Calculated properties

Compound & Symmetry & Functional & Result \\
\hline
AlCo₂Gd₂ & No. 71 & DFT-r2SCAN & Al 3p orbital occupancy per atom 2.4; aluminum 3p band centre (filled states only, Fermi level at zero) -2.23 eV \\
N₈Na₄PaU₃ & No. 166 & DFT-r2SCAN & mh (∥ ab) 8.0 m0; hole effective mass along c 13 m0 \\